H_ad–Ni_Mo complex, free-standing 2H-phase MoS2 single layer
functional: DFT-HSE06
remark: such sites, shapes and spins missed their lab check
distance from the Ni atom to its nearest neighbour, S (charge -1): 2.18 Å
Bader charge of the Ni atom (charge -1): 0.53 e
distance from the H atom to its nearest neighbour, S (charge -1): 1.35 Å
height of the H atom above the sheet's outer atomic plane (charge -1): 1.13 Å
Bader charge of the H atom (charge -1): -0.02 e
net spin moment (charge -2): 1 μB